{"compound": "C3H3IO2", "space_group": "Cmce", "system": "at 1 GPa", "method": "r2SCAN+D3(BJ)", "largest H–ligand distance in the first coordination shell [Å]": 1.083, "ΔV/V0 [%]": -7.233}
{"compound": "monoclinic C10H10Br2N2Pd", "space_group": "#12", "system": "-2% biaxial strain in the (100) plane", "method": "r2SCAN+rVV10", "largest H–ligand distance in the first coordination shell [Å]": 1.085, "relative change in the (100) interplanar spacing [%]": 2.957}